First-principles data

| Compound | Symmetry | System | experiment | Functional | Remark | Result |
|---|---|---|---|---|---|---|
| hexagonal LaBa | P-6m2 | - | - | GGA-PBEsol | - | density of states within about 0.2 eV of the Fermi level 1.941 states/eV per atom; shear modulus (Hill average) 8.26 GPa; Young's modulus (Hill average) 21.16 GPa; elastic constant C11 28.70 GPa; elastic constant C12 13.25 GPa; elastic constant C13 6.77 GPa |
| C15 Co2Nb | Fd-3m | uniaxial strain ε = +3% along [111] | - | r2SCAN meta-GGA | - | lowest optical phonon at the zone centre (negative if imaginary) -82.34 cm⁻¹ |
| GeSbSe3 | R3m | - | - | rVV10 | - | formation energy -0.20 eV/atom |
| hexagonal Y2RbCsO4 | P-6m2 | keeping the CsRbLa2O4 lattice | - | r2SCAN meta-GGA | without LO-TO splitting | highest zone-center phonon frequency 436 cm-1 |
| hexagonal HfBC | P63/mmc | - | - | GGA-PBEsol | - | phonon-limited resistivity at 300 K 20.7 μΩ cm |
| rhombohedral NiPt | R-3m | - | - | HSE06 hybrid DFT | without LO-TO splitting | highest zone-center phonon frequency 226 cm-1 |
| Hf2InN | P63/mmc | - | - | optB88-vdW | - | density of states within about 0.2 eV of the Fermi level 0.363 states/eV per atom |
| rhombohedral Sn5Se4Te | R-3m | keeping the Pb5Se4Te lattice | - | r2SCAN meta-GGA | - | mean distance to the nearest neighbour 3.110 Å; mean distance from the Sn site to its 6 nearest neighbours 3.125 Å |
| orthorhombic Pd2Au3 | Immm | - | - | HSE12 | - | volume 16.5 Å³/atom |
| monoclinic ScLa2Cs3S6 | Cm | - | - | HSE06 hybrid DFT | - | shear modulus (Hill average) 20.52 GPa; Young's modulus (Hill average) 52.56 GPa; highest zone-centre vibration of the computed cell 261.8 cm⁻¹; energy of mixing from CsScS2 and CsLaS2 in the R3m structure 22.27 meV/atom; Poisson's ratio (Hill average) 0.281; longitudinal speed of sound in a polycrystal 4.027 km/s |
| Sc2GeS4 | R-3m | - | - | MACE-MPA-0+D3(BJ) (machine-learned potential) | without LO-TO splitting | highest zone-center phonon frequency 346 cm-1 |
| tetragonal Gd2AsO2 | I4/mmm | - | - | HSE06 hybrid DFT | - | volume 18.9 Å³/atom |
| orthorhombic CdSr2Si | Amm2 | - | - | HSE06 hybrid DFT | without LO-TO splitting | highest zone-center phonon frequency 223 cm-1 |
| rhombohedral Sn2LiNaF6 | R3 | - | - | PET-MAD-S 1.6 (machine-learned potential) | without LO-TO splitting | highest zone-center phonon frequency 455 cm-1 |
| monoclinic P2SSe2 | C2/m | - | - | DFT-LDA | doubtful: it relaxed to a cell whose proportions differ from the given one's by over 8% | lowest optical phonon at the zone centre (negative if imaginary) 62.97 cm⁻¹ |
| Ca2HgF6 | Immm | - | - | DD-RSH-CAM | - | calculated band gap 8.65 eV |
| trigonal Al3NPAs | P3m1 | - | - | r2SCAN meta-GGA | - | lowest optical phonon at the zone centre (negative if imaginary) 53.87 cm⁻¹ |
| Ca2MgNSb | P4/mmm | - | - | SevenNet-0 (machine-learned potential) | - | lowest optical phonon at the zone centre (negative if imaginary) 46.73 cm⁻¹ |
| Zr4GaZnC2 | P-6m2 | - | - | HSE06 hybrid DFT | - | density of states within about 0.2 eV of the Fermi level 0.455 states/eV per atom; shear modulus (Hill average) 58.83 GPa; Young's modulus (Hill average) 152.4 GPa; elastic constant C11 273.2 GPa; elastic constant C12 78.18 GPa; elastic constant C13 57.21 GPa |
| orthorhombic AlBa2Si3 | Imm2 | - | - | MS2 | doubtful: it includes the strain energy of another functional's geometry | formation energy -0.28 eV/atom |
| rhombohedral La2GeTiO6 | R-3 | - | - | GGA-PBEsol | doubtful | mean electronic relative permittivity 7.760; long-wavelength refractive index (mean over directions) 2.786 |
| cubic Re4ZrHf | F-43m | - | - | r2SCAN meta-GGA | doubtful | electron-phonon coupling constant λ 1.542; electrons' mean free path at 300 K 1.446 nm |
| trigonal V2Nb3TaC3 | P3m1 | - | - | GGA-PBEsol | - | volume 12.8 Å³/atom |
| monoclinic RbClF2 | C2/m | keeping the CsClF2 lattice | - | GGA-PBEsol | - | mean distance to the nearest neighbour 2.143 Å; mean distance from the Rb site to its 6 nearest neighbours 2.991 Å |
| δ-Al3Pd2 | - | 3 GPa | - | optB88-vdW | - | density of states within about 0.2 eV of the Fermi level 0.235 states/eV per atom |
| monoclinic MoVSi4 | C2/m | - | - | GGA-PBEsol | - | bulk modulus 202 GPa |
| cubic GaFeGe | F-43m | - | - | HISS | - | density of states within about 0.2 eV of the Fermi level 0.639 states/eV per atom; mean Fermi velocity 6.108 10⁵ m/s |
| LaPtSb | P63mc | - | - | AM05 | - | volume 24.7 Å³/atom |
| ferroelectric lithium niobate | R3c | uniaxial strain ε = +1.2% along [0001] | unstrained LiNbO3 (R3c): smallest direct gap = 3.8 eV (single crystal, optical absorption) | HSE06 hybrid DFT | - | calculated smallest direct gap 5.101 eV |
| tetragonal Al2CuAsS2 | I-4m2 | - | - | PET-OMat-S (machine-learned potential) | - | volume 20.2 Å³/atom |
| orthorhombic AlSc6N7 | Immm | (001)-plane biaxial strain: +1.6% | - | r2SCAN+rVV10 | - | volume 11.2 Å³/atom |
| rhombohedral NaAsSe2 | R-3m | - | - | GGA-PBEsol | - | bulk modulus 45 GPa |